DFT results

Pd5SnTeSe (Cmmm) was studied in PET-OMat-S (machine-learned potential) (remark: doubtful: it includes the strain energy of another functional's geometry), where its energy of mixing from Pd5SnTe2 and Pd5SnSe2 in the I4/mmm structure equals -3.581 meV/atom.